Al–Ge co-doped polar o-phase ZrO2 (Pca2_1) with Al on 6.25% and Ge on 3.12% of cation sites, compensated by vacancies on 1.56% of O sites, zero pressure, single Zr29Al2GeO63 SQS realization, uniform (no nucleation or domain walls) switching via Pbcm with through-plane O displacement past the cations by GGA-PBEsol (remark: the same calculation in r2SCAN+rVV10 missed its lab check; the polar phase is strongly distorted; real films switch at far lower fields) => intrinsic coercive field from the path's steepest slope (forward) 17.0 MV/cm, intrinsic coercive field from the path's steepest slope (backward) 13.8 MV/cm
gas-phase ion-pair formation e⁻ + c-C4H2F6 → C4HF6⁺ (SMILES FC1(F)[CH]C(F)(F)C1(F)F) (rearranged) + H⁻ + e⁻, parent molecule: 1,1,2,2,3,3-hexafluorocyclobutane by B2GP-PLYP-D3(BJ)//ωB97X-D3(BJ) (remark: not checked against measurements) => thermochemical threshold energy at 0 K 12.23 eV
aqueous cleavage of the Si-N bond of Si(NH2)3-NHSiH3 (a cluster model of silicon nitride) by acetic acid, plus 3 explicit H2O, etchant conc. 1 M, proceeding associatively by PBE0-D3(BJ)/SMD//B3LYP-D4 (remark: this method missed its lab check; probably overstates the barrier, as another protonated group would leave first; ωB97M-V's Si-N barriers are far below those from measured etch rates) => Gibbs energy barrier at 25 °C (largest rise from the reactants or any minimum reached first, even off the path) 89.0 kJ/mol, log10 of the Eyring rate per bond in s⁻¹ (25 °C, 1 mol/L of etchant) -2.8
ionizing electron–GeH(OH)3 collision producing GeH(OH)2 + OH⁺ + 2e in the gas phase by B2GP-PLYP-D3(BJ)//ωB97X-D3(BJ) (remark: not checked against measurements) => thermochemical threshold energy at 0 K 17.44 eV
4H-SiC in P63mc, Sc replacing C, 4H, C(h) site, q = +1, Sc off-site in an interstitial-vacancy-like geometry, no phonon-carrier scattering, n_def = 1e20 cm⁻³ by HSE06 (partly with r2SCAN force constants) + T-matrix and Boltzmann transport (remark: the same calculation in r2SCAN missed its lab check on dopants that give free carriers; the defect's scattering is probably a little low; from a small supercell, whose images affect the defect strongly) => mean phonon-defect scattering rate from the force-constant change alone (2 THz) 0.31 ns⁻¹, mean phonon-defect scattering rate from the force-constant change alone (3 THz) 1.7 ns⁻¹, mean phonon-defect scattering rate from the force-constant change alone (4 THz) 6.7 ns⁻¹, mean phonon-defect scattering rate from the force-constant change alone (6 THz) 81 ns⁻¹, mean phonon-defect scattering rate from the force-constant change alone (8 THz) 230 ns⁻¹, mean phonon-defect scattering rate from the force-constant change alone (12 THz) 220 ns⁻¹
bare (100)-oriented silicon surface with asymmetric dimers in a primitive (2×2) pattern, C atom (in C5MoO5; bonded to O and Mo; one of 5 alike) of reacted Mo(CO)6 (split into C5MoO5 (on Si) and CO (on Si)), adsorbate coverage of 0.85 per nm² by PBEsol ΔSCF on r2SCAN+rVV10 geometries (remark: its lab check passed, but had no case like this; other products may be lower; less sure, as electrons probably drifted into a level that the hole pulls down) => core-level C 1s binding energy (from the vacuum level of the adsorbate-free surface, calibrated to one measured line) 291.74 eV
AlN (amorphous), one Kr atom, at the bottleneck of one cell, in a ring of 5 Al and 5 N atoms, centered 1.48 Å from the nearest atom of the unperturbed glass, shortest contact Kr–Al 2.50 Å by r2SCAN+rVV10 (remark: not checked against measurements; a learned potential made the glass; bonds of the glass change; a lower path may be missing) => barrier to permeation (highest point of the easiest path through the glass, relative to the free gas) 8.58 eV, barrier to diffusion (highest point of the easiest path through the glass, relative to the lowest site) 6.09 eV, zero-point correction to the barrier to permeation 0.03 eV
interstitial H in amorphous In-Ga oxide (In:Ga = 3:1), 180-atom sample no. 3 by HSE06 (remark: a learned potential made the glass; not checked against measurements; the RPA puts such levels lower in energy) => transition level below conduction band (+1/-1, between each charge's most stable site, counting only the hydride at -1) -1.30 eV, transition level below conduction band (+1/-1, between each charge's most stable site) -1.01 eV
second transition state in the aqueous cleavage of the Ge-H bond of GeH(GeH3)(OH)-H (a cluster model of germanium) by OH⁻, 3 further explicit waters, etchant at 1 mol/L, associative path; at this point: Ge-H breaks by ωB97M-V/SMD//B3LYP-D4 => Ge-H Wiberg bond order (bond to the leaving group) 0.14, intrinsic atomic orbital charge on the central Ge 0.98 e, intrinsic atomic orbital charge on the leaving H -0.64 e
S in place of one Si atom 0.6 Å below the Co/Si-terminated CoSi(100) surface, S relaxes off the site by BEEF-vdW on rescaled rev-vdW-DF2 geometries (remark: the same calculation in rev-vdW-DF2 missed its lab check on pure metals; the clean slab may be magnetic) => substitution energy (S taken from gaseous H2S minus H2, Si returned to solid Si) 0.54 eV
Co(CO)3(NO)* → Co(CO)3* + NO* on O-precovered, Si-terminated CoSi2(111) (2.7 O/nm²), in-plane cell area 1.12 nm² by r2SCAN+rVV10//rev-vdW-DF2 (remark: this method puts whole depositions too far uphill; the surface itself rearranges) => reaction energy (each species adsorbed separately) -2.25 eV
polar Pca2₁ phase of Hf0.5Zr0.5O2 with 6.25 cat.% Y and 6.25 cat.% Ta, film orientation (001), biaxial strain -2%, alloy model: one Hf14Zr14Y2Ta2O64 SQS, domain state: single, tensor axes: 1 = long axis, 3 = P direction from the fluorite reference by r2SCAN+rVV10 (remark: not checked against measurements) => elastic constant C44 94 GPa, elastic constant C55 103 GPa, elastic constant C66 150 GPa
the gas-phase dissociative electron attachment e⁻ + Cu(acac)2 → Cu(acac)⁻ + acac, acac: acetylacetonato by B2GP-PLYP-D3(BJ)//ωB97X-D3(BJ) (remark: not checked against measurements) => thermochemical threshold energy at 0 K 2.36 eV
one Sb atom on defect-free freestanding single-layer 1H-TaS2 by RPBE on rev-vdW-DF2 geometries (remark: the same calculation in r2SCAN+rVV10 missed its lab check) => binding energy (at its deepest site, against the free atom, positive if bound) 1.57 eV, energy relative to the free atom (at the transition state for passing through) 3.42 eV
beta-Si3N4 in P63/m, interstitial Fe atom, charge -2, spin 1, about Cs symmetry, nucleus: Si with 4 N at 1.79 to 1.89 Å and 1 Fe at 2.29 Å, 2.29 Å from the atom with the most spin, mean of 2 alike by HSE06 (remark: the isotropic part lacks core polarization) => isotropic ²⁹Si hyperfine coupling a 67.4 MHz, axial ²⁹Si hyperfine coupling b (A∥ = a + 2b) 2.59 MHz
clean (100)-oriented TiN surface, pinacolborane adsorbed, cell footprint 1.16 nm², gas pressure set to 10 Pa by transition-state theory on optB88-vdW//r2SCAN+rVV10 (remark: not checked against measurements) => log10 of the equilibrium fractional coverage by the intact molecule, ignoring reactions (250 °C) -0.1